Calculated properties

r2SCAN predicts that an O atom (neighbours Ga at 1.83 Å (which has 3 O), In at 2.12 Å (5 O), In at 2.14 Å (6 O); 2.92 Å from the defect) at an O vacancy holding one H (charge 0; as H on metal; the missing O was bonded to 2 Ga and 1 Zn; nearest metals Zn at 1.7 Å, Ga at 1.7 Å, Ga at 2.7 Å, Ga at 3.6 Å and In at 3.8 Å) in low-density a-InGaZnO4 (ρ = 4.75 g/cm³) (remark: not checked against measurements; a learned potential made the glass; it may ionize in a larger cell; this form is never the stable one in HSE06) has an isotropic ¹⁷O hyperfine coupling of -63.4 MHz, a principal ¹⁷O hyperfine value (smallest in size) of -55.3 MHz, a principal ¹⁷O hyperfine value (middle in size) of -55.7 MHz and a principal ¹⁷O hyperfine value (largest in size) of -79.3 MHz.